DFT results

Ir (Fm-3m), step edge parallel to [1-10] between (110) terraces, 1 ML high, unreconstructed by PBEsol (remark: not checked against measurements; not converged with the slab's thickness or the k-mesh; the unreconstructed terrace may be unstable against steps; not resolved from the numerical error) -> step-step interaction coefficient A (energy per unit length A/w², terrace width w) 348 meV Å
Ti (P63/mmc), open step edge parallel to [1-100] between (0001) terraces, 1 ML high, unreconstructed by r2SCAN+rVV10 on rescaled PBEsol geometries (remark: not checked against measurements; run without spin, though a magnetic state lies lower; fitted to a few narrow terraces) -> step-step interaction coefficient A (energy per unit length A/w², terrace width w) 414 meV Å
Co (P63/mmc), step edge parallel to [-12-10] between (10-10) terraces, 1 ML high, unreconstructed by RPBE on rescaled PBEsol geometries (remark: not checked against measurements; not resolved from the numerical error) -> step-step interaction coefficient A (energy per unit length A/w², terrace width w) 62 meV Å